K₂BaMnV₂O₈ (space group P3̄m1)
functional: r²SCAN+U
avg. Bader charge (K): 0.84 e
avg. Bader charge (Ba): 1.67 e
avg. Bader charge (Mn): 1.61 e
avg. Bader charge (V): 2.23 e
avg. Bader charge (O): -1.18 e